Simulation summary

With DFT (r2SCAN), we obtain for Sr₅Nb₅O₁₇ [Pnnm] an E_form of -3.19 eV/atom.

With DFT (r2SCAN), we obtain for ZnInGaO₄ [Cm] an E_form of -1.89 eV/atom.

With r²SCAN+rVV10, we obtain for RbZnAuS₂ [Cmme] an E_form of -0.89 eV/atom.

Calculations on TlBeAsO₄ [Pna2₁] with DFT (r2SCAN) yield an E_form of -1.81 eV/atom.

Experiment gives NiAs (P63/mmc) a formation enthalpy of -72 kJ/mol (hexagonal, 298 K). Calculations on nickeline (NiAs) [P63/mmc] with DFT (r2SCAN) yield an E_form of -0.29 eV/atom.

With r²SCAN0, we obtain for Ca₁₆LaZr₁₅O₄₈ [P1̄] an E_form of -3.58 eV/atom.

Calculations on WBe₈Sn₃Si₄As₁₆ [I4̄] with DFT (r2SCAN) yield an E_form of -0.18 eV/atom.

Calculations on SrV₄O₁₀ [P1̄] with hybrid DFT (HSE06) yield an E_form of -2.65 eV/atom.

Calculations on Sc6Pd7Al16 [Fm-3m] with r²SCAN+rVV10 yield an E_form of -0.76 eV/atom.

With DFT (r2SCAN), we obtain for TlAgPbAs₂S₅ [P1̄] an E_form of -0.35 eV/atom.

Calculations on La₃RuGe₃ [C2/m] with DFT (r2SCAN) yield an E_form of -0.83 eV/atom.

Calculations on Nb15IrC8 [Cm] with DFT (PBEsol) yield an E_form of -0.50 eV/atom.

Calculations on Ag2InGaO4 [P-3m1] with DFT (r2SCAN) yield an E_form of -1.28 eV/atom.

Calculations on LuZnGaO₄ [C2/m] with DFT (r2SCAN) yield an E_form of -2.59 eV/atom.

Calculations on HfVGa [I4/mmm] with r²SCAN+rVV10 yield an E_form of -0.43 eV/atom.

With hybrid DFT (HSE06), we obtain for RuSi4P4 [P1] an E_form of -0.46 eV/atom.